Calculated properties

Crystal & Symmetry & System & Functional & Remark & Result \\
\hline
gaseous P(OH)(OiPr)2 & - & name: hydroxydiisopropoxyphosphine & G0W0@ωB97X-D3(BJ)//ωB97X-D3(BJ) & - & E$_{B}$ of occupied level 13 (numbered from the HOMO, degenerate levels grouped) 14.6 eV; E$_{B}$ of occupied level 14 (numbered from the HOMO, degenerate levels grouped) 15.1 eV; E$_{B}$ of occupied level 15 (numbered from the HOMO, degenerate levels grouped) 15.8 eV; E$_{B}$ of occupied level 16 (numbered from the HOMO, degenerate levels grouped) 17.3 eV; E$_{B}$ of occupied level 17 (numbered from the HOMO, degenerate levels grouped) 17.9 eV; E$_{B}$ of occupied level 18 (numbered from the HOMO, degenerate levels grouped) 19.3 eV \\
the reaction MoI3* → MoI2* + I* on Si-terminated hexagonal MoSi2(10-11) & - & - & r²SCAN+rVV10//rev-vdW-DF2 & this method puts whole depositions too far uphill; the surface itself rearranges & reaction energy E$_{rxn}$, non-interacting separate adsorbates -0.45 eV \\
reaction HI* → H* + I* on Rh(111) precovered with 1.9 (EtCp) per nm² & - & 1.57 nm² cell & r²SCAN+rVV10//rev-vdW-DF2 & not checked against measurements; the slab's lower magnetic state isn't used & reaction energy E$_{rxn}$, non-interacting separate adsorbates -2.34 eV \\
Ru(0001), with a quarter layer of O in hcp hollows (2×2) & - & band of the antisymmetric In-C stretch of CH3 bonded to In (one mode per cell) at the reacting site after the step InMe3 → InMe2* + Me*, 1.0 nm² cell & GGA-PBEsol & not checked against measurements; another conformer than in r2SCAN+rVV10; the product may have lower forms & IR intensity per cell from the dynamic dipole normal to the surface 0.1 km/mol \\
3R-InSe & - & point defect Li$_\text{i}$, with the pure elements as reservoirs & rev-vdW-DF2 with HSE06 band edges & a lower state may be missing; not checked against measurements & defect formation energy at mid-gap -1.30 eV; stable charge state q at midgap E$_{F}$ 1 e \\
wurtzite Al$_{0.67}$Sc$_{0.33}$N with 16.7% Y on the cation sublattice & - & (0001) film at 0% biaxial strain, one quasi-random Al24Sc16Y8N48 cell, lowest unconstrained path found for polarization reversal in 48 formula units & r²SCAN+rVV10 & - & transition-state cell volume normalised by the number of cation sites 25.10 Å3; c/a ratio at the transition state 1.469; calculated energy gap (at the transition state) 2.68 eV \\
Ga–P oxidation by H$_{2}$O$_{2}$(aq) in GaP modeled as the GaCl$_{2}$(H$_{2}$O)-PH$_{2}$ cluster & - & 3 further explicit waters, etchant at 1 mol/L, multistep oxidation & ωB97M-V/C-PCM//B3LYP-D4 & this method missed its lab check; includes the metal's uptake of water; the metal may hold too few waters & Gibbs energy at 25 °C of the hydrogen-transfer transition state TS1 with respect to the infinitely separated reactants 60.0 kJ/mol; ΔG(INT1) relative to the separated reactants, bond intact and no new ligand but water on the metal, 25 °C 9.1 kJ/mol; Gibbs free energy change from the free reactants to the second transition state (formation of the Ga–O bond and 3 hydrogen transfers) at 25 °C 67.1 kJ/mol; ΔG(IM2) relative to isolated reactants (bond unbroken, new metal-bound group other than H₂O, T = 25 °C) 6.4 kJ/mol \\
amorphous In-Ga-Zn oxide (In:Ga:Zn = 2:1:3) & - & O atom (bonded to 2 In, 1 Ga and 1 Zn; to 1 In, 1 Ga and 1 Zn without the defect; 3.96 Å from the defect) at an O vacancy with one H 2.2 Å away (charge -1; as H on metal; the missing O was bonded to 1 Ga and 2 Zn; the metals nearest to the vacant site are In at 1.6 Å, In at 1.8 Å, Ga at 2.5 Å, Zn at 2.6 Å and Zn at 3.2 Å) & r²SCAN & not checked against measurements; a learned potential made the glass; the structure isn't a minimum in HSE06; metals trap two of the electrons, and in HSE06 such forms are almost never as stable as charge +1; includes a lasting rearrangement of the glass; without the cell's charged background, about 0.2 eV higher per unit of positive charge; with the core hole its sign may differ & initial-state ΔBE(O 1s) vs. the O mean in the defect-free film 0.26 eV; initial-state O 1s core-level binding energy shift relative to the same atom in the defect-free structure 0.25 eV \\
clean NiSi(010) surface (indexed in Pnma with b as the shortest axis) & - & intact adsorbed Ta(NMe2)5, coverage 0.44 per nm² & r²SCAN on r²SCAN+rVV10 geometries & the thin slab distorts; the surface is metastable, as it has a lower form; at best metastable, as a reacted form is lower & work function of the adsorbate-covered surface 3.02 eV \\
Zn on Hf's site near the interface of amorphous HfO2 on amorphous InGaZnO4 & - & 0.5 Å into the amorphous HfO2 from interface 2, at a site bonded to 8 O & HSE06 & one site in one model; this method missed its lab check & A$_{iso}$(17O) of the atom with the highest spin population, q = +1 -83.5 MHz \\
one F atom on suspended graphene with a hexavacancy whose 6 rim carbons are each passivated by one H & - & - & r²SCAN+rVV10 & barely checked against measurements & energy of the deepest site relative to adsorption on the pristine sheet -1.24 eV \\
amorphous Ga-Zn oxide (Ga:Zn = 1:5) & - & Ga atom (bonded to 5 O; to 4 O without the defect; 3.47 Å from the defect) at an O vacancy holding two H (charge +2; as one H on metal and a hydroxyl; the missing O was bonded to 1 Ga and 3 Zn; nearest metals Ga at 1.8 Å, Zn at 1.9 Å, Zn at 2.5 Å, Ga at 3.2 Å and Zn at 3.2 Å) & HSE06 on r²SCAN geometries & such values missed their lab check; a learned potential made the glass & C_Q(⁷¹Ga) 9.6 MHz \\
Si$_{40}$O$_{40}$N$_{18}$C$_{10}$H$_{14}$ model of amorphous SiOCN with 11 at.% hydrogen & - & reaction Si-O + H2S → Si-SH + H-O of one molecule with one Si-O bond, at one 1.68 Å bond picked for a low product, with the attacked Si bonded to 2 O, 1 N and 1 C, and the leaving O to 2 Si at an angle of 153° to the bond & r²SCAN+rVV10 & barely checked against measurements; the glass is a bond-switching model; probably about 0.2 eV too low, to judge by coupled cluster on molecules & E$_{TS}$ (vs. free gas + empty glass) 1.44 eV; reaction barrier measured from the molecule's most stable state beside the bond 2.07 eV \\
Al(Me-amd)(C2H5)2 adsorbed on Al/Cu-terminated θ-CuAl2(101) & - & Me-amd: N,N'-dimethylacetamidinate & RPBE//rev-vdW-DF2 & the same calculation in rev-vdW-DF2 missed its lab check & adsorption energy ΔE$_{ads}$ (exothermic negative) 0.19 eV; formation energy w.r.t. Al(s) + CH$_{4}$(g) + NH$_{3}$(g) + H$_{2}$(g) 7.75 eV \\
near-interface H interstitial at HfO$_{2}$ on GaN(0001) & - & 4.6 Å into the amorphous HfO2 from interface 2, the N face, (000-1), of GaN against HfO2, bonded to 1 O at charge +1, bonded to 3 Hf at charge -1 & HISS & one site in one model; the H stays a proton, with its electrons on the stack's own atoms; not converged with the cell's size; the same calculation in HSE06 missed its lab check & U_eff = E(q+1) + E(q−1) − 2E(q) at q = 0 -2.09 eV \\
amorphous In-Ga-Zn oxide (In:Ga:Zn = 1:3:6) & - & Ga atom (bonded to 4 O; 3.42 Å from the defect) at an O vacancy (charge +2; the missing O was bonded to 1 Ga and 3 Zn; nearest metals Ga at 2.0 Å, Zn at 2.1 Å, Zn at 2.7 Å, Zn at 2.8 Å and Ga at 3.4 Å) & LAK on r²SCAN geometries & such values missed their lab check; a learned potential made the glass & C_Q(⁷¹Ga) -12.2 MHz \\
rhombohedral LaAlO$_{3}$ & - & V$_\text{La}$–N$_\text{O}$ pair, charge +2, atom: Al with 5 O at 1.77 to 1.89 Å, 2.1 Å from the defect & HSE06 ΔSCF on r²SCAN geometries & such values missed their lab check, which had only other elements & Al 2p BE shift vs. pristine crystal 0.35 eV \\
vacancy-compensated Hf-doped Al$_{0.75}$Sc$_{0.25}$N in the layered hexagonal phase, kept flat, with 6.25% Hf and 2.08% vacancies per cation site & - & clamped to the wurtzite phase's (0001) plane at +1% biaxial strain, one quasi-random Al32Sc12Hf3N48 cell & r²SCAN & not checked against measurements & a-axis lattice parameter 3.309 angstrom; c lattice parameter 4.463 angstrom \\
baddeleyite-type HfO$_{2}$ & - & Nb$_\text{Hf}$–N$_\text{O}$ pair, charge +1, spin 1/2, on the O site with 3 Hf at a mean 2.08 Å, about C1 symmetry, nucleus: N with 1 Nb at 2.01 Å and 2 Hf at 2.17 to 2.23 Å, part of the defect and with the most spin & HSE06 & this charge is never the stable one & integrated p spin density inside the atomic PAW sphere 0.516 electrons \\
non-crystalline In-Ga oxide of metal composition In:Ga = 1:5 & - & O atom (bonded to 1 In and 2 Ga; 2.94 Å from the defect) at an O vacancy holding one H (charge -1; as H on metal; the missing O was bonded to 1 In and 2 Ga; nearest metals Ga at 1.3 Å, Ga at 1.8 Å, In at 2.4 Å, Ga at 3.1 Å and Ga at 3.6 Å) & HSE06 on r²SCAN geometries & such values missed their lab check; a learned potential made the glass; the structure isn't a minimum in HSE06; it may ionize in a larger cell; metals trap two of the electrons, and in HSE06 such forms are almost never as stable as charge +1 & ¹⁷O quadrupole coupling C_Q (eQV_zz/h) 5.24 MHz \\
breaking of the Si–O bond in the SiO$_{2}$ model compound Si(OSiH$_{3}$)$_{2}$(OH)-OH by the HO$_{2}$⁻ ion (its O–O bond remaining unbroken) under aqueous conditions & - & 3 further explicit waters, etchant at 1 mol/L, associative path & ωB97M-V/C-PCM//B3LYP-D4 & this method missed its lab check; in ωB97M-V/SMD it lies below a neighboring minimum, so is no barrier from that side & ΔG(separated reactants → TS2) at 25 °C (H transfer) 37.8 kJ/mol \\
trisilylamine adsorbed on fluorinated anatase TiO2(101), with 5.2 terminal F and 5.2 bridging F per nm² & - & coverage 0.86 per nm², intact & r²SCAN+rVV10 & the gap nearly closes, so it's sensitive to the cell and method; at best metastable, as a reacted form is lower in r2SCAN+rVV10 & shortest non-bonded adsorbate Si to surface F distance 3.17 angstrom \\
gaseous La(OH)(OiPr)2 & - & name: hydroxodiisopropoxolanthanum & G0W0@ωB97X-D3(BJ)//ωB97X-D3(BJ) & not checked against measurements & E$_{B}$ of occupied level 13 (numbered from the HOMO, degenerate levels grouped) 22.1 eV; E$_{B}$ of occupied level 14 (numbered from the HOMO, degenerate levels grouped) 23.3 eV; E$_{B}$ of occupied level 15 (numbered from the HOMO, degenerate levels grouped) 24.7 eV; E$_{B}$ of occupied level 16 (numbered from the HOMO, degenerate levels grouped) 25.2 eV; E$_{B}$ of occupied level 17 (numbered from the HOMO, degenerate levels grouped) 25.3 eV; E$_{B}$ of occupied level 18 (numbered from the HOMO, degenerate levels grouped) 29.2 eV \\
acid hydrolysis of the Ga–O bond in the Ga$_{2}$O$_{3}$ cluster model GaCl$_{2}$(H$_{2}$O)-OGa(OH)$_{2}$(H$_{2}$O) by aqueous H$_{3}$O⁺ & - & 3 further explicit waters, etchant at 1 mol/L, hydrolysis & ωB97M-V/SMD//B3LYP-D4 & this method missed its lab check; the change with temperature is unreliable; the metal has fewer neighbors than in many solids, so may react far more easily than its film; the metal may hold too few waters; ωB97M-V's barriers on metals are below measured ones; forms with a further bridge, which can be much lower, were left out & Gibbs free energy barrier at 80 °C (largest rise from the reactants or any preceding minimum) 28.1 kJ/mol; lg(k/s⁻¹) per bond from Eyring theory at 80 °C and c(etchant) = 1 mol/L 8.7; Gibbs free energy barrier at 160 °C (largest rise from the reactants or any preceding minimum) 38.4 kJ/mol; lg(k/s⁻¹) per bond from Eyring theory at 160 °C and c(etchant) = 1 mol/L 8.3 \\
TiN & Fm-3m & (243) surface, unreconstructed, vicinal to Ti-ended (111), second lowest-energy edge termination in PBEsol at midway chemical potentials, whose least coordinated atom is Ti with 2 neighbours, stoichiometric & RPBE on rescaled PBEsol geometries & not checked against measurements & specific surface energy (chemical potentials midway between the pure elements' limits) 3.18 J m-2 \\
ZrO$_{2}$ + 9.38 at.% La + 9.38 at.% V (cation basis), orthorhombic Pbca, antipolar & - & stress-free, one quasi-random Zr26La3V3O64 cell & LDA & not checked against measurements & pseudocubic short-axis length 5.010 angstrom; intermediate pseudo-cubic cell parameter 5.058 angstrom; largest pseudocubic lattice parameter 5.222 angstrom \\
rhombohedral Bi2Se3 & R-3m & Sc on Bi's site & DD-RSH-CAM & - & shortest Sc–Se separation, defect charge 0 2.72 angstrom; off-centre displacement of the Sc atom at charge 0 0.22 angstrom \\
Pd$_{2}$Al$_{3}$ & No. 164 & D513 structure, in tension along [10-10], other stresses relaxed & r²SCAN & - & lateral strain ε$_{lat}$ normal to the plane containing the load axis and [$\bar{1}$2$\bar{1}$0] at 15% longitudinal tensile strain -1.6 %; lateral strain ε$_{lat}$ normal to the plane containing the load axis and [$\bar{1}$2$\bar{1}$0] at 17.5% longitudinal tensile strain -1.6 %; lateral strain ε$_{lat}$ normal to the plane containing the load axis and [$\bar{1}$2$\bar{1}$0] at 20% longitudinal tensile strain -1.6 %; lateral strain ε$_{lat}$ normal to the plane containing the load axis and [$\bar{1}$2$\bar{1}$0] at 22.5% longitudinal tensile strain -1.5 %; lateral strain ε$_{lat}$ normal to the plane containing the load axis and [$\bar{1}$2$\bar{1}$0] at 25% longitudinal tensile strain -1.5 % \\
near-interface boron interstitial in SiO$_{2}$/Si(001) model 2 & - & 0.6 Å into the Si from interface 1, bonded to 2 O + 1 Si at charge +1, bonded to 2 O + 1 Si at charge -1 & TASK & one site in one model; includes a wider rearrangement of the stack; not converged with the cell's size; the same calculation in HSE06 missed its lab check & +1/0 CTL with respect to the VBM of Si 0.11 eV \\
non-crystalline Ga-Zn oxide of metal composition Ga:Zn = 2:1 & - & Ga atom (bonded to 4 O; 2.24 Å from the defect) at an O vacancy holding two H (charge 0; as two H on metals; the missing O was bonded to 2 Ga and 2 Zn; nearest metals Ga at 2.2 Å, Ga at 2.4 Å, Zn at 2.5 Å, Zn at 2.6 Å and Ga at 3.6 Å) & r²SCAN & such values missed their lab check; a learned potential made the glass & C_Q(⁷¹Ga) -12.1 MHz; η (EFG) 0.79 \\
splitting of SiF$_{2}$N(CH$_{3}$)$_{2}$* into N(CH$_{3}$)$_{2}$* + SiF$_{2}$* on the mixed silicon/titanium-terminated Ti$_{5}$Si$_{3}$(0001) surface & - & - & rev-vdW-DF2 & the program warned about an electronic state; the barrier may be too low, as DFT didn't follow the whole path & length of the breaking N-Si bond in the transition state 3.37 angstrom; ν$_{imag}$ of the transition state (magnitude, slab frozen) 103 cm-1; q$_{Bader}$(ads) at the TS -1.27 e; ZPE difference between transition state and initial state -0.06 eV \\
gaseous HfMeF & - & name: fluoro(methyl)hafnium & binary-encounter-Bethe (BEB) theory on G0W0 levels//ωB97X-D3(BJ) & not checked against measurements; the spin-orbit correction may lower a closed shell slightly too much & total ionisation cross section σ$_{ion}$ for 8 eV electrons 0.437 Å²; total ionisation cross section σ$_{ion}$ for 10 eV electrons 1.27 Å²; total ionisation cross section σ$_{ion}$ for 12 eV electrons 2.11 Å²; total ionisation cross section σ$_{ion}$ for 15 eV electrons 3.29 Å²; total ionisation cross section σ$_{ion}$ for 20 eV electrons 5.44 Å²; total ionisation cross section σ$_{ion}$ for 30 eV electrons 8.03 Å² \\